rev-vdW-DF2 gives Al(CH3)Br adsorbed on Al-terminated Al3Ta(110) a net adsorbate charge (Bader partitioning of the electron density) of -0.31 e, a ΔΦ (after minus before adsorption) at one adsorbate per 1.4 nm² of 0.12 eV and a highest harmonic wavenumber of the adsorbate of 3004 cm-1.